With HSE06 hybrid DFT, we obtain for MnCo5 (P-62m) (remark: doubtful: it relaxed to a cell whose proportions differ from the given one's by over 8%) a volume of 12.7 Å³ per atom.

With HSE06+D3(BJ), we obtain for SiGe2P3 (P-1) a volume of 20.1 Å³ per atom.